tetragonal Pd₂AuZn₃ in P4/mmm, #123, Pd(Au)⁰, 24-atom supercell, referenced to the pure elements / PET-OMAD-S (machine-learned potential) / ΔEf -0.7 eV
tetragonal Hf₂Pt₉Bi in P4/mmm, #123, Vac(Hf)⁰, calculated in a cell of 24 atoms / optPBE-vdW / density of states N(E) averaged over approximately EF ± 0.4 eV 0.553 states/eV per atom
rhombohedral Pd₂SnPbF₁₂ in R3̄m, #166 / SevenNet-l3i5 (machine-learned potential) (remark: doubtful: the cell and its end members may not have kept one structure) / alloy formation enthalpy from the R3̄m parent compounds PdPbF₆ and PdSnF₆ -0.198 meV/atom
AuAg4In in Cmmm, (100) surface, 4.1 Å film / DFT-PBEsol / surface energy per unit area 1.1 J/m²
monoclinic NiSn₆Bi(110) slab in C2/m, #12, film 10.3 angstroms in thickness / SG4 / vacuum work function 4.1 eV
triclinic Ti₂NbMoSe₈ in P1, #1, Bi(Se) (site 1 of 4), substitution level 1/32 / rVV10 / density of states N(E) averaged over approximately EF ± 0.4 eV 0.617 states/eV per atom
tetragonal MgNd₂Ni₂ in P4/mbm, #127 / DFT-PBEsol / net magnetic moment μ 1.4 Bohr magnetons per atom
monoclinic LuPd₂Au₂ in C2/m, #12 / DFT-HSE06 (remark: doubtful: it includes the strain energy of another functional's geometry) / formation enthalpy -0.8 eV per atom
triclinic CsGaCl₃(010) slab in P1̄, #2, film 13.3 angstroms in thickness / r2SCAN-L / calculated Eg (direct) 4.123 eV
cubic YMnAl₃ in Pm3̄m, #221 / DFT-r2SCAN / VRH Poisson's ratio 0.286 / polycrystalline longitudinal sound velocity 6.238 km s⁻¹ / S-wave velocity of the polycrystalline material 3.416 km s⁻¹ / Debye temperature (elastic) 429.3 K
monoclinic RuIr₃ in C2/m, #12, Ni(Ir) (site 3 of 3), substitution level 1/24 / DFT-r2SCAN / unit-cell parameter a 5.402 Å / cell parameter along the b axis 5.398 Å / lattice parameter c 8.104 Å / average distance from the dopant site to its 12 nearest neighbors 2.690 Å / volumetric strain based on volume per atom -0.642 %
Bi6Se4S2Te3 in P-1 / PET-OMat-S+D3(BJ) (machine-learned potential) / formation enthalpy -0.3 eV per atom
tetragonal Co₄Pt(110) slab in I4/m, #87, film 4.0 angstroms in thickness / DFT-r2SCAN / vacuum work function 4.1 eV
VW in P4/nmm, (100) surface, 9.2 Å film / DFT-HSE06 / calculated energy gap 0.0 eV
tetragonal Zr₃Au(110) slab in P4/mmm, #123, film 4.5 angstroms in thickness / r2SCAN+SOC / calculated energy gap 0.0 eV; vs observed: bulk Zr3Au (Pm-3n): band gap = 0 eV (a metal, no gap)
Fe2Ge, (110) film, about 11 Å thick, with Mn for the outermost Fe / HISS / density of states N(E) averaged over approximately EF ± 0.2 eV 0.218 states/eV per atom / spin polarization near the Fermi level 21.98 % / max. atomic spin moment ms 4.003 μB
triclinic La₃NiInSbS₆ in P1, #1, intermediate pair / DFT-PBEsol (remark: not the ground state) / total spin moment ms of the cell 4 μB / max. atomic spin moment ms 1.081 μB
monoclinic KOsOCl₄ in C2/m, #12 / r2SCAN+D3(BJ) / cell volume per atom 22 Å³/atom
monoclinic ordered Ba₀.₅Ca₀.₅Mn₂Bi₂ in Pm, #6 / SevenNet-l3i5 (machine-learned potential) (remark: not the ground state; doubtful: it relaxed to a cell whose proportions differ from the given one's by over 8%) / S-wave velocity of the polycrystalline material 1.220 km s⁻¹ / Debye temperature (elastic) 134.7 K
Ti2Pd3 in Cmcm, (100) surface, 7.0 Å film / vdW-DF2 / vacuum work function 5.2 eV
orthorhombic CuAg₄ in Immm, #71 / DFT-r2SCAN / density of states N(E) averaged over approximately EF ± 0.4 eV 0.262 states/eV per atom
tetragonal Fr₂ZnF₄ in I4/mmm, #139, S(F) (next to 1 Zn), substitution level 1/20 / DFT-HSE06 (remark: doubtful: the run may have ended in a false, metastable or unconverged electronic or spin state) / calculated maximum gap around the Fermi energy 3.840 eV / calculated HOMO-LUMO energy gap ΔEHL 0.000 eV / max. atomic spin moment ms 0.599 μB
ScSbSe2Te in P1, Br substituting for Te (next to 2 Sb and 1 Sc), 1 in 6 / r2SCAN+D3(BJ) / energy of substitution 0.1 eV
ScHfPd6 in P4/mmm, Co substituting for Pd (next to 8 Pd and 4 Sc), 1 in 24 / vdW-DF2 / spin polarization near the Fermi level -30.03 % / total spin moment ms of the cell 1.385 μB / max. atomic spin moment ms 1.419 μB